Compound; System; Theory; Remark; Result
amorphous Al2O3 surface with an OH density of 7.2 nm⁻²; "bis(ethylcyclopentadienyl)ruthenium adsorbed on a full inhibitor layer of bis(dimethylamino)dimethylsilane (bound by SiMe2(NMe2)2 + H* → SiC4H12N* + C2H7N; 1.8 per nm²), A = 1.11 nm² per cell"; transition-state theory on rev-vdW-DF2//r²SCAN+rVV10; "not checked against measurements; one patch of a glass that a learned potential made; the slab has a lower form; with estimated vibrations"; "k_B T² d ln k_des/dT for molecular desorption at 250 °C 0.54 eV; decadic logarithm of the molecular desorption rate constant in s⁻¹ at 150 °C 11.8; decadic logarithm of the molecular desorption rate constant in s⁻¹ at 250 °C 13.0"
amorphous HfO2 surface with an OH density of 6.7 nm⁻²; "(cyclopentadienyl)tris(dimethylamido)hafnium adsorbed on a full inhibitor layer of butyl(dimethylamino)dimethylsilane (bound by SiMe2(nBu)(NMe2) + H* → SiC6H15* + C2H7N; 2.5 per nm²), less one molecule per cell,, A = 1.19 nm² per cell"; transition-state theory on ωB97M-V//r²SCAN+rVV10; "not checked against measurements; one patch of a glass that a learned potential made; with estimated vibrations"; "k_B T² d ln k_des/dT for molecular desorption at 250 °C 0.98 eV; decadic logarithm of the molecular desorption rate constant in s⁻¹ at 150 °C 7.4; decadic logarithm of the molecular desorption rate constant in s⁻¹ at 250 °C 9.6; decadic logarithm of the molecular desorption rate constant in s⁻¹ at 350 °C 11.1"
pristine Pt(111); tricarbonyl(2,3-dimethylbutadiene)ruthenium adsorbed, A = 1.07 nm² per cell; transition-state theory on r²SCAN+rVV10; "its electronic state is in doubt; the adsorbed molecule has a nearly broken bond"; "k_B T² d ln k_des/dT for molecular desorption at 250 °C 3.07 eV; log10(ν_des / s⁻¹) for desorption of the intact molecule at 250 °C 20.0; decadic logarithm of the molecular desorption rate constant in s⁻¹ at 150 °C -16.6; decadic logarithm of the molecular desorption rate constant in s⁻¹ at 250 °C -9.5; decadic logarithm of the molecular desorption rate constant in s⁻¹ at 350 °C -4.8; decadic logarithm of the molecular desorption rate constant in s⁻¹ at 450 °C -1.4"
NH2/NH-terminated amorphous Si3N4 (4.3 NH2/nm², 4.3 NH/nm²); trimethylaluminium adsorbed, A = 1.16 nm² per cell; transition-state theory on ωB97M-V//r²SCAN+rVV10; "not checked against measurements; one patch of a glass that a learned potential made; the slab has a lower form"; "k_B T² d ln k_des/dT for molecular desorption at 250 °C 1.54 eV; decadic logarithm of the molecular desorption rate constant in s⁻¹ at 150 °C 0.6; decadic logarithm of the molecular desorption rate constant in s⁻¹ at 250 °C 4.1; decadic logarithm of the molecular desorption rate constant in s⁻¹ at 350 °C 6.5; decadic logarithm of the molecular desorption rate constant in s⁻¹ at 450 °C 8.2"
pristine Mo(110); "MoO2Cl2 adsorbed on a full inhibitor layer of 2,2,6,6-tetramethyl-3,5-heptanedione (enol) (bound by Hthd → C11H19O2* + ½ H2; 1.3 per nm²), less one molecule per cell,, A = 1.54 nm² per cell"; transition-state theory on optB88-vdW//r²SCAN+rVV10; "not checked against measurements; with estimated vibrations"; "k_B T² d ln k_des/dT for molecular desorption at 400 °C 4.34 eV; decadic logarithm of the molecular desorption rate constant in s⁻¹ at 250 °C -23.7; decadic logarithm of the molecular desorption rate constant in s⁻¹ at 400 °C -14.3; decadic logarithm of the molecular desorption rate constant in s⁻¹ at 550 °C -8.4"
amorphous SiO2 surface with an OH density of 4.1 nm⁻²; "Mo(CO)6 adsorbed on a full inhibitor layer of trimethoxy(propyl)silane (bound by Si(nPr)(OMe)3 + H* → SiC5H13O2* + CH4O; 2.8 per nm²), less one molecule per cell,, A = 1.45 nm² per cell"; transition-state theory on HSE06-D3(BJ)//r²SCAN+rVV10; "not checked against measurements; one patch of a glass that a learned potential made; the slab has a lower form; with estimated vibrations"; "k_B T² d ln k_des/dT for molecular desorption at 250 °C 0.63 eV; decadic logarithm of the molecular desorption rate constant in s⁻¹ at 150 °C 8.8; decadic logarithm of the molecular desorption rate constant in s⁻¹ at 250 °C 10.3; decadic logarithm of the molecular desorption rate constant in s⁻¹ at 350 °C 11.3"
pristine Cu(111); (2,4-dimethylpentadienyl)(ethylcyclopentadienyl)ruthenium adsorbed, A = 0.88 nm² per cell; transition-state theory on optB88-vdW//r²SCAN+rVV10; "not checked against measurements; crowded by its periodic images"; "k_B T² d ln k_des/dT for molecular desorption at 250 °C 1.10 eV; decadic logarithm of the molecular desorption rate constant in s⁻¹ at 150 °C 4.2; decadic logarithm of the molecular desorption rate constant in s⁻¹ at 250 °C 6.7; decadic logarithm of the molecular desorption rate constant in s⁻¹ at 350 °C 8.4; decadic logarithm of the molecular desorption rate constant in s⁻¹ at 450 °C 9.6"
pristine Ru(0001); bis(cyclopentadienyl)ruthenium adsorbed, A = 1.01 nm² per cell; transition-state theory on optB88-vdW//r²SCAN+rVV10; "not checked against measurements; crowded by its periodic images; the adsorbed molecule has a nearly broken bond"; "k_B T² d ln k_des/dT for molecular desorption at 250 °C 2.22 eV; decadic logarithm of the molecular desorption rate constant in s⁻¹ at 150 °C -9.8; decadic logarithm of the molecular desorption rate constant in s⁻¹ at 250 °C -4.7; decadic logarithm of the molecular desorption rate constant in s⁻¹ at 350 °C -1.3; decadic logarithm of the molecular desorption rate constant in s⁻¹ at 450 °C 1.2"
amorphous MoO3 with 4.1 OH per nm² (a model of molybdenum's native oxide); butanal adsorbed, 1.46 nm² cell; transition-state theory on rev-vdW-DF2//r²SCAN+rVV10; "not checked against measurements; one patch of a glass that a learned potential made"; "k_B T² d ln k_des/dT for molecular desorption at 250 °C 0.85 eV; decadic logarithm of the molecular desorption rate constant in s⁻¹ at 150 °C 7.4; decadic logarithm of the molecular desorption rate constant in s⁻¹ at 250 °C 9.3; decadic logarithm of the molecular desorption rate constant in s⁻¹ at 350 °C 10.6; decadic logarithm of the molecular desorption rate constant in s⁻¹ at 450 °C 11.5"
clean TiN(100) surface; MoOCl4 adsorbed, A = 1.16 nm² per cell; transition-state theory on optB88-vdW//r²SCAN+rVV10; "not checked against measurements; the adsorbed molecule has a nearly broken bond"; "k_B T² d ln k_des/dT for molecular desorption at 250 °C 5.21 eV; decadic logarithm of the molecular desorption rate constant in s⁻¹ at 150 °C -43.6; decadic logarithm of the molecular desorption rate constant in s⁻¹ at 250 °C -31.7; decadic logarithm of the molecular desorption rate constant in s⁻¹ at 350 °C -23.7; decadic logarithm of the molecular desorption rate constant in s⁻¹ at 450 °C -17.9"
pristine W(110); "MoCl5 adsorbed on a full inhibitor layer of butylphosphonic acid (bound by BuPO3H2 → PC4H10O3* + ½ H2; 5.4 per nm²), less one molecule per cell,, A = 1.48 nm² per cell"; transition-state theory on optB88-vdW//r²SCAN+rVV10; "not checked against measurements; the adsorbed precursor is ionized, so this holds only at about one per cell; the reference layer relaxed to a lower form; with estimated vibrations"; "k_B T² d ln k_des/dT for molecular desorption at 400 °C 2.28 eV; decadic logarithm of the molecular desorption rate constant in s⁻¹ at 250 °C -5.2; decadic logarithm of the molecular desorption rate constant in s⁻¹ at 400 °C -0.3; decadic logarithm of the molecular desorption rate constant in s⁻¹ at 550 °C 2.8"
amorphous TiO2 surface with an OH density of 4.1 nm⁻²; tricarbonyl(trimethylenemethane)ruthenium adsorbed, A = 1.46 nm² per cell; transition-state theory on ωB97M-V//r²SCAN+rVV10; "not checked against measurements; one patch of a glass that a learned potential made"; "k_B T² d ln k_des/dT for molecular desorption at 250 °C 0.76 eV; decadic logarithm of the molecular desorption rate constant in s⁻¹ at 150 °C 8.1; decadic logarithm of the molecular desorption rate constant in s⁻¹ at 250 °C 9.9; decadic logarithm of the molecular desorption rate constant in s⁻¹ at 350 °C 11.0; decadic logarithm of the molecular desorption rate constant in s⁻¹ at 450 °C 11.8"